Calculated properties

## P42/nmc tetragonal Hf0.5Zr0.5O2:(Y,F), Y on 3.12% of cation sites, F on 1.56% of anion sites, stress-free, Zr16Hf15YO63F SQS supercell, one configuration
r²SCAN+rVV10 results
mean Bader net atomic charge on yttrium: 2.27 e
mean Bader net atomic charge on hafnium: 2.74 e
mean Bader net atomic charge on zirconium: 2.70 e
mean Bader net atomic charge on oxygen: -1.36 e
mean Bader net atomic charge on fluorine: -0.82 e

## vacancy-compensated Y-doped HfO2 (monoclinic, P21/c) with 12.5% Y on cation sites and 3.12% vacancies on O sites, polar-phase (001) in-plane lattice, ε_∥ = +2%, this phase in its lowest-energy epitaxial orientation, single quasirandom Hf28Y4O62 supercell
r²SCAN+rVV10 results
mean Bader net atomic charge on yttrium: 2.24 e
mean Bader net atomic charge on hafnium: 2.71 e
mean Bader net atomic charge on oxygen: -1.37 e